Calculated properties

## tetragonal Cu2HgGeS4(001)/rhombohedral Ba3V2O8(01-12) heterostructure
r2SCAN+rVV10 with HSE06 band edges results
valence band discontinuity ΔE_v (positive if higher in Cu2HgGeS4): 2.64 eV
conduction band discontinuity ΔE_c (positive if higher in Cu2HgGeS4): -1.62 eV

## cubic LaP(100)/cubic Lu2Ti2O7(100) heterostructure
r2SCAN+rVV10 with HSE06 band edges results
valence band discontinuity ΔE_v (positive if higher in LaP): 2.69 eV
conduction band discontinuity ΔE_c (positive if higher in LaP): -1.51 eV

## Pnma SrGd2O4(001) on Fm-3m CaO(100)
r2SCAN+rVV10 with HSE06 band edges results
remark: 4f levels left out
valence band discontinuity ΔE_v (positive if higher in SrGd2O4): -0.10 eV
conduction band discontinuity ΔE_c (positive if higher in SrGd2O4): -0.33 eV

## cubic Si(100)/tetragonal ZnSnP2(100) heterostructure, fit 3
HSE06 hybrid DFT results
remark: this method missed its lab check
valence band discontinuity ΔE_v (positive if higher in Si): -0.35 eV
conduction band discontinuity ΔE_c (positive if higher in Si): -0.94 eV

## trigonal SnSe2(0001)/cubic PbTe(100) heterostructure
r2SCAN+rVV10 with HSE06 band edges results
valence band discontinuity ΔE_v (positive if higher in SnSe2): -1.13 eV

## tetragonal TeO2(110)/cubic AlP(111)A heterostructure
r2SCAN+rVV10 with HSE06 band edges results
valence band discontinuity ΔE_v (positive if higher in TeO2): -1.35 eV
conduction band discontinuity ΔE_c (positive if higher in TeO2): 0.51 eV

## rhombohedral KErS2(10-14)/cubic AlP(110) heterostructure
r2SCAN+rVV10 with HSE06 band edges results
remark: 4f levels left out
valence band discontinuity ΔE_v (positive if higher in KErS2): -0.40 eV
conduction band discontinuity ΔE_c (positive if higher in KErS2): 0.53 eV

## orthorhombic Sr2GeSe4(010)/orthorhombic BaNb2O6(010) heterostructure
r2SCAN+rVV10 with HSE06 band edges results
valence band discontinuity ΔE_v (positive if higher in Sr2GeSe4): 2.32 eV
conduction band discontinuity ΔE_c (positive if higher in Sr2GeSe4): 0.61 eV

## Pbca PdS2(001) on Pm-3m BaSnO3(110)
r2SCAN+rVV10 with HSE06 band edges results
valence band discontinuity ΔE_v (positive if higher in PdS2): 2.51 eV
conduction band discontinuity ΔE_c (positive if higher in PdS2): 0.83 eV

## cubic Ar(110)/rhombohedral ZnSnF6(01-12) heterostructure
r2SCAN+rVV10 with HSE06 band edges results
valence band discontinuity ΔE_v (positive if higher in Ar): 0.93 eV
conduction band discontinuity ΔE_c (positive if higher in Ar): 5.02 eV

## cubic Mg3P2(100)/rhombohedral KNdS2(10-14) heterostructure
r2SCAN+rVV10 with HSE06 band edges results
remark: 4f levels left out
valence band discontinuity ΔE_v (positive if higher in Mg3P2): 0.77 eV
conduction band discontinuity ΔE_c (positive if higher in Mg3P2): -0.07 eV

## orthorhombic RuSb2(101)/tetragonal FeF2(110) heterostructure
r2SCAN+rVV10 with HSE06 band edges results
valence band discontinuity ΔE_v (positive if higher in RuSb2): 1.37 eV
conduction band discontinuity ΔE_c (positive if higher in RuSb2): -1.82 eV